DFT results

compound	case	method	remark	length of the newly formed Ge–H bond in the product [Å]
(2×1) Ge(100) with one bromine atom chemisorbed on each atom of the surface dimers	etch step (*Ge)GeBr3 + HBr(g) → *GeH + GeBr4(g) (HBr breaking the last Ge-Ge back bond; once the site has reacted with 2 HBr), 1.28 nm² surface cell	r2SCAN+rVV10	includes the strain of a crowded layer; may include the relief of strain in an etched pit	1.53